Computed values

## AlN(0001) at θ(F) = 0.75 ML with respect to top-layer Al, with 8.0 × 10¹⁴ HF cm⁻² adsorbed, 1.00 nm² cell
r2SCAN+rVV10 results
remark: a rebuilt layer, which a real surface needn't reach; the polar slab has an unscreened field
mean length of the intact back bonds to F before the modification (lifted surface Al bonded to 2 F of the added atoms): 1.837 Å